Si0.21875Ge0.78125/Ge0.9375Sn0.0625 on Ge(001) by HSE06 with spin–orbit coupling -> conduction-band offset (Ge0.9375Sn0.0625 minus Si0.21875Ge0.78125) -0.00509 eV, valence-band offset (Si0.21875Ge0.78125 minus Ge0.9375Sn0.0625) -0.262 eV, calculated band gap Eg of Si0.21875Ge0.78125 0.813 eV, calculated band gap Eg of Ge0.9375Sn0.0625 0.546 eV
Hg0.3125Cd0.25Mg0.4375S0.6875Se0.3125/HgxMg1−xSe (x = 0.25) on Hg0.25Mg0.75Se(001) by HSE06 with spin–orbit coupling -> conduction-band offset (Hg0.25Mg0.75Se minus Hg0.3125Cd0.25Mg0.4375S0.6875Se0.3125) 0.284 eV, calculated band gap Eg of Hg0.25Mg0.75Se 2.11 eV
Ge/Si0.03125Ge0.84375Sn0.125 on Si0.03125Ge0.96875(001) by HSE06 with spin–orbit coupling -> conduction-band offset (Si0.03125Ge0.84375Sn0.125 minus Ge) -0.0534 eV, valence-band offset (Ge minus Si0.03125Ge0.84375Sn0.125) -0.230 eV, calculated band gap Eg of Ge 0.714 eV, calculated band gap Eg of Si0.03125Ge0.84375Sn0.125 0.431 eV
InAs1−xPx (x = 0.8125)/In0.9375Ga0.0625As0.75P0.25 on InP(110) by HSE06 with spin–orbit coupling -> conduction-band offset (In0.9375Ga0.0625As0.75P0.25 minus InAs0.1875P0.8125) -0.222 eV, valence-band offset (InAs0.1875P0.8125 minus In0.9375Ga0.0625As0.75P0.25) -0.339 eV, calculated band gap Eg of InAs0.1875P0.8125 1.18 eV, calculated band gap Eg of In0.9375Ga0.0625As0.75P0.25 0.620 eV
lead hafnate/KTaxNb1−xO3 (x = 0.25) on PbHfO3(001) by a dielectric-dependent hybrid with spin–orbit coupling (remark: this method failed a lab check: barrier for electrons) -> conduction-band offset (KTa0.25Nb0.75O3 minus PbHfO3) -1.12 eV
Si1−xGex (x = 0.125)/Si0.6875Ge0.28125Sn0.03125 on Ge(001) by HSE06 with spin–orbit coupling -> conduction-band offset (Si0.6875Ge0.28125Sn0.03125 minus Si0.875Ge0.125) 0.206 eV, valence-band offset (Si0.875Ge0.125 minus Si0.6875Ge0.28125Sn0.03125) -0.0793 eV, calculated band gap Eg of Si0.875Ge0.125 0.494 eV, calculated band gap Eg of Si0.6875Ge0.28125Sn0.03125 0.620 eV
Si1−xGex (x = 0.8125)/Si1−xGex (x = 0.84375) on Si(001) by HSE06 with spin–orbit coupling -> conduction-band offset (Si0.15625Ge0.84375 minus Si0.1875Ge0.8125) 0.0155 eV, valence-band offset (Si0.1875Ge0.8125 minus Si0.15625Ge0.84375) -0.0342 eV, calculated band gap Eg of Si0.1875Ge0.8125 0.571 eV, calculated band gap Eg of Si0.15625Ge0.84375 0.552 eV
In0.625Al0.375As0.875P0.125/InxAl1−xAs (x = 0.375) on InP(001) by HSE06 with spin–orbit coupling -> conduction-band offset (In0.375Al0.625As minus In0.625Al0.375As0.875P0.125) 0.299 eV, valence-band offset (In0.625Al0.375As0.875P0.125 minus In0.375Al0.625As) 0.0529 eV, calculated band gap Eg of In0.625Al0.375As0.875P0.125 1.26 eV, calculated band gap Eg of In0.375Al0.625As 1.61 eV
GaAs/Al0.1875Ga0.8125As0.625P0.375 on GaAs(001) by HSE06 with spin–orbit coupling -> conduction-band offset (Al0.1875Ga0.8125As0.625P0.375 minus GaAs) 0.297 eV, valence-band offset (GaAs minus Al0.1875Ga0.8125As0.625P0.375) 0.219 eV, calculated band gap Eg of GaAs 1.30 eV, calculated band gap Eg of Al0.1875Ga0.8125As0.625P0.375 1.82 eV
Zn0.625Cd0.375Te/ZnTe on Zn0.625Cd0.375Te(001) by HSE06 with spin–orbit coupling -> conduction-band offset (ZnTe minus Zn0.625Cd0.375Te) 0.235 eV, valence-band offset (Zn0.625Cd0.375Te minus ZnTe) -0.0732 eV, calculated band gap Eg of Zn0.625Cd0.375Te 1.62 eV, calculated band gap Eg of ZnTe 1.78 eV
In0.6875Al0.0625Ga0.25As/In0.5Al0.25Ga0.25As0.3125P0.6875 on InP(001) by HSE06 with spin–orbit coupling -> conduction-band offset (In0.5Al0.25Ga0.25As0.3125P0.6875 minus In0.6875Al0.0625Ga0.25As) 0.574 eV, valence-band offset (In0.6875Al0.0625Ga0.25As minus In0.5Al0.25Ga0.25As0.3125P0.6875) 0.398 eV, calculated band gap Eg of In0.6875Al0.0625Ga0.25As 0.578 eV, calculated band gap Eg of In0.5Al0.25Ga0.25As0.3125P0.6875 1.55 eV
germanium/Si1−xGex (x = 0.3125) on Si(001) by HSE06 with spin–orbit coupling -> conduction-band offset (Si0.6875Ge0.3125 minus Ge) -0.291 eV, valence-band offset (Ge minus Si0.6875Ge0.3125) 0.731 eV, calculated band gap Eg of Ge 0.455 eV, calculated band gap Eg of Si0.6875Ge0.3125 0.896 eV
β-In0.25Ga1.75O3/β-Ga2O3 on β-Al0.5In0.5GaO3(001) by a dielectric-dependent hybrid with spin–orbit coupling -> conduction-band offset (β-Ga2O3 minus β-In0.25Ga1.75O3) 0.0896 eV, calculated band gap Eg of β-In0.25Ga1.75O3 4.66 eV, calculated band gap Eg of β-Ga2O3 4.70 eV
potassium niobate/LaxBi1−xScO3 (x = 0.5) on CaHfO3(001) by a dielectric-dependent hybrid with spin–orbit coupling (remark: this method failed a lab check: barrier for electrons) -> conduction-band offset (La0.5Bi0.5ScO3 minus KNbO3) 1.68 eV
indium arsenide/In0.5625Al0.4375As0.375Sb0.625 on GaSb(001) by HSE06 with spin–orbit coupling -> conduction-band offset (In0.5625Al0.4375As0.375Sb0.625 minus InAs) 0.907 eV, valence-band offset (InAs minus In0.5625Al0.4375As0.375Sb0.625) -0.305 eV, calculated band gap Eg of InAs 0.263 eV, calculated band gap Eg of In0.5625Al0.4375As0.375Sb0.625 0.865 eV
In0.5Ga0.5As0.5P0.5/In0.5Al0.5As on InP(001) by HSE06 with spin–orbit coupling -> conduction-band offset (In0.5Al0.5As minus In0.5Ga0.5As0.5P0.5) 0.259 eV, valence-band offset (In0.5Ga0.5As0.5P0.5 minus In0.5Al0.5As) 0.158 eV, calculated band gap Eg of In0.5Ga0.5As0.5P0.5 1.01 eV, calculated band gap Eg of In0.5Al0.5As 1.43 eV